Computed values

* O vacancy with added N near the interface of orthorhombic Hf0.5Zr0.5O2(100) on amorphous SiO2, at a depth of 0.3 Å in orthorhombic Hf0.5Zr0.5O2, measured from interface 1: HSE06 (remark: one site in one model; includes a wider rearrangement of the stack; this method missed its lab check) ε(+3/0) above the valence band of orthorhombic-phase Hf0.5Zr0.5O2 2.19 eV, ε(+3/-1) above the valence band of orthorhombic-phase Hf0.5Zr0.5O2 2.18 eV